Simulation summary

Q: What does RPBE on r2SCAN geometries give for the Te knock-on in antimony telluride (tetradymite structure, recoil atom with 6 Sb bonds, 140-atom supercell at 0 K, r2SCAN+rVV10 equilibrium lattice, kicked along [-0.35 1 -0.65 0.03], 36° off the nearest bond, line of flight 0.9 Å from the Te atom 4.2 Å ahead, one trajectory, recoil energy 10.9 eV) (remark: not checked against measurements)?
A: The energy stored in the relaxed damage is 1.13 eV.

Q: What does HSE06 on r2SCAN geometries give for the Se knock-on in tungsten diselenide (2H, 3-fold W-coordinated PKA, 150 atoms, T = 0 K, r2SCAN+rVV10 lattice constants, PKA direction [-1 0.24 0.76 0.03] at 38° to a bond, impact parameter 1.0 Å on the Se atom 3.1 Å ahead, one run, E_PKA = 27.1 eV) (remark: not checked against measurements)?
A: The energy stored in the relaxed damage is 6.91 eV.

Q: What does r2SCAN molecular dynamics give for the F knock-on in aluminum fluoride (α-AlF3, 2 Al neighbours, 176-atom supercell at 0 K, PKA direction ≈3° from [-1010], 78° from the closest bond direction, impact parameter 0.2 Å with the F atom 3.4 Å ahead) (remark: not checked against measurements)?
A: The energy stored in the relaxed damage (after a recoil of 20.6 eV) is 5.49 eV.

Task: estimate the r2SCAN molecular dynamics result for the P knock-on in cubic gallium phosphide (F-43m) (T = 0 K, 144 atoms, CN = 4 (Ga), initial velocity along [-0.2 -1 -0.57], 29° off the PKA→bonded neighbor vector, impact parameter b = 1.1 Å to Ga 2.1 Å ahead) (remark: not checked against measurements).
Answer: energy stored in the relaxed damage (after a recoil of 20.6 eV) 4.30 eV, energy stored in the relaxed damage (after a recoil of 24.8 eV) 4.30 eV, energy stored in the relaxed damage (after a recoil of 29.7 eV) 4.30 eV, energy stored in the relaxed damage (after a recoil of 35.7 eV) 3.04 eV, energy stored in the relaxed damage (after a recoil of 39.1 eV) 3.04 eV and energy stored in the relaxed damage (after a recoil of 42.8 eV) 8.70 eV

Q: What does RPBE on r2SCAN geometries give for the Si knock-on in hexagonal silicon carbide (P63mc) (4H, one of the inequivalent sites, 4 bonds to C, 192-atom cell, T = 0 K, recoil ~3° off [000-1], 68° off the vector to a bonded neighbor, impact parameter b = 0.2 Å for C lying 3.1 Å ahead, E_PKA = 42.8 eV, single run) (remark: not checked against measurements)?
A: The energy stored in the relaxed damage is 6.08 eV.